{"compound": "K4H4Te3S", "space_group": "P1", "method": "PET-MAD-S 1.6+D3(BJ) (machine-learned potential)", "remark": "doubtful", "formation energy referenced to the P1 phases of KHTe and KHS [meV/atom]": 11.15}